Computed values

compound & space group & system & method & result \\
\hline
β-gallium sesquioxide & - & Zr-on-Ga substitution next to a Cl-on-O substitution & HSE06 hybrid DFT & total spin moment for q = +2 0 μB \\
rhombohedral perovskite lanthanum aluminium oxide & - & Sr-on-La substitution next to a Hf-on-Al substitution & HSE06 hybrid DFT & total spin moment for q = +2 2 μB; total spin moment for q = +1 1 μB; total spin moment for q = 0 0 μB \\
alpha-aluminum(III) oxide & R$\bar{3}$c, No. 167 & Mg-on-Al substitution next to a C-on-Al substitution & HSE06 hybrid DFT & total spin moment for q = +2 2 μB; total spin moment for q = +1 1 μB; total spin moment for q = 0 0 μB; total spin moment for q = -1 1 μB; total spin moment for q = -2 0 μB \\
4H-SiC & P63mc & C on Si's site next to O on C's site & HSE06 hybrid DFT & total spin moment for q = +2 0 μB; total spin moment for q = +1 1 μB; total spin moment for q = 0 0 μB \\